First-principles data

SnNbS4 (C2/m) by r²SCAN+D3(BJ) -> mean interlayer spacing ⟨d⟩ 5.736 Å
MoReS4 (C2/m) by r²SCAN+D3(BJ) -> mean interlayer spacing ⟨d⟩ 6.031 Å
Nb2RhS6 (C2/m) by r²SCAN+D3(BJ) -> mean interlayer spacing ⟨d⟩ 5.875 Å
HfSSe (C2/c) by HSE06+D3 -> mean interlayer spacing ⟨d⟩ 6.216 Å
NiFeSe4 (C2/m) by r²SCAN+rVV10 -> mean interlayer spacing ⟨d⟩ 5.243 Å
SnHf3Se8 (P2/m) by HSE06+D3 -> mean interlayer spacing ⟨d⟩ 6.379 Å
Pt5Se9Te (Cm) by r²SCAN+D3(BJ) -> mean interlayer spacing ⟨d⟩ 5.210 Å
ZnSn4MgO6 (Cm) by HSE06+D3 -> mean interlayer spacing ⟨d⟩ 4.805 Å
VSn2Se6 (C2/m) by r²SCAN+D3(BJ) -> mean interlayer spacing ⟨d⟩ 5.943 Å
Nb2TiSnS8 (Cm) by r²SCAN+D3(BJ) -> mean interlayer spacing ⟨d⟩ 5.790 Å
YClBr2 (C2/m) by r²SCAN+D3(BJ) -> mean interlayer spacing ⟨d⟩ 6.342 Å
SnZrS2Te2 (Pm) by r²SCAN+D3(BJ) -> mean interlayer spacing ⟨d⟩ 6.486 Å
Ga2In4Te3Se3 (Cm) by HSE06+D3 -> mean interlayer spacing ⟨d⟩ 8.627 Å
TaMoS2Te2 (Pm) by r²SCAN+rVV10 -> mean interlayer spacing ⟨d⟩ 6.768 Å
RhMnCl6 (C2) by r²SCAN+rVV10 -> mean interlayer spacing ⟨d⟩ 5.721 Å
PbGeI4 (C2/m) by r²SCAN+rVV10 -> mean interlayer spacing ⟨d⟩ 6.985 Å
SnPtO4 (C2/m) by HSE06+D3 -> mean interlayer spacing ⟨d⟩ 4.314 Å
TiHf2Te6 (C2/m) by r²SCAN+D3(BJ) -> mean interlayer spacing ⟨d⟩ 6.936 Å
Ag2BrCl3 (Pm) by r²SCAN+D3(BJ) -> mean interlayer spacing ⟨d⟩ 5.645 Å
VSn2S2Se4 (Cm) by rVV10 -> mean interlayer spacing ⟨d⟩ 5.872 Å
W2NbS5Te (Cm) by r²SCAN+D3(BJ) -> mean interlayer spacing ⟨d⟩ 6.321 Å
MoNbS2Se2 (C2/m) by r²SCAN+D3(BJ) -> mean interlayer spacing ⟨d⟩ 6.280 Å
Bi2Sb4Se4Te5 (Cm) by r²SCAN+D3(BJ) -> mean interlayer spacing ⟨d⟩ 10.10 Å
VHf4S8Se2 (Cm) by r²SCAN+D3(BJ) -> mean interlayer spacing ⟨d⟩ 5.919 Å
NbW2S3Te3 (Cm) by r²SCAN+rVV10 -> mean interlayer spacing ⟨d⟩ 6.794 Å
Ge2SSe (P2_1/c) by rev-vdW-DF2 -> mean interlayer spacing ⟨d⟩ 5.405 Å
TiZr2Se3Te3 (Cm) by r²SCAN+D3(BJ) -> mean interlayer spacing ⟨d⟩ 6.509 Å
Mo4WS4Se6 (Cm) by r²SCAN+D3(BJ) -> mean interlayer spacing ⟨d⟩ 6.420 Å
Ga2TeSe (C2/m) by r²SCAN+D3(BJ) -> mean interlayer spacing ⟨d⟩ 8.346 Å
Zr2Hf2S5Te3 (Pm) by r²SCAN+D3(BJ) -> mean interlayer spacing ⟨d⟩ 6.468 Å
Hf3PtS8 (P2/m) by r²SCAN+D3(BJ) -> mean interlayer spacing ⟨d⟩ 5.884 Å
HfSn2F8 (C2/m) by rVV10 -> mean interlayer spacing ⟨d⟩ 4.731 Å